Simulation summary

Task: estimate the r2SCAN+rVV10 result for the (201) surface of Hf4O (space group P2/m).
Answer: γ_surf 2.2 J m⁻²